Q: What does HSE06+D3 give for CO$_{2}$ (P4$_{2}$/mnm) (at 1 GPa) (remark: doubtful: two programs disagree under rVV10)?
A: The hole effective mass m$_{h}$* harmonically averaged over directions is 2.845 m₀.

Q: What does DFT (PBEsol) give for LiCo2SbSe4 (I-42m) (-0.5% biaxial strain in the (001) plane)?
A: The volume per atom is 21.7 Å^3/atom.

Q: What does DFT (r2SCAN) give for ordered Ba$_{0.5}$Sr$_{0.5}$AgAuSnSe$_{4}$ (P2) (+2% biaxial strain in the (001) plane)?
A: The strain energy is 2.585 meV/atom and the half-trace of the in-plane stress tensor (compression negative) is 0.743 GPa.

Q: What does DFT (r2SCAN) give for Al$_{4}$CoSc$_{2}$Ge$_{2}$ (I4/mmm) (-1.2% biaxial strain in the (100) plane)?
A: The near-Fermi-level density of states (DOS, window half-width ≈ 0.2 eV) is 0.238 states/eV per atom, the strain energy is 3.828 meV/atom and the half-trace of the in-plane stress tensor (compression negative) is -3.121 GPa.

Task: estimate the DFT (r2SCAN) result for AlK$_{3}$F$_{6}$ (R$\bar{3}$).
Answer: volume per atom 15.4 Å^3/atom

Task: estimate the r²SCAN+D3(BJ) result for Ga5Al3TeSe7 (P3m1) (-2.25% biaxial strain in the (0001) plane) (remark: doubtful).
Answer: electron effective mass m* 0.57 m₀

Q: What does DFT (PBEsol) give for Ni$_{2}$YSb (P6$_{3}$/mmc)?
A: The volume per atom is 17.0 Å^3/atom.

Task: estimate the PET-OMat-S (machine-learned potential) result for Cu$_{6}$Co (R$\bar{3}$).
Answer: volume per atom 11.6 Å^3/atom

Q: What does MACE-MPA-0 (machine-learned potential) give for double perovskite YBa$_{2}$SbO$_{6}$?
A: The ΔH$_{f}$ is -2.82 eV atom⁻¹.

Task: estimate the DFT (PBEsol) result for a sheet of ordered SnSe$_{0.75}$Te$_{0.25}$ (+0.75% biaxial strain in its plane).
Answer: EA 3.56 eV

Q: What does DFT (r2SCAN) give for Pb$_{4}$CoRu$_{3}$La$_{2}$ (P$\bar{4}$m2)?
A: The incompressibility is 91 GPa.

Q: What does DFT (r2SCAN) give for Ga$_{7}$Nb$_{10}$ (P$\bar{3}$1m)?
A: The volume per atom is 16.9 Å^3/atom.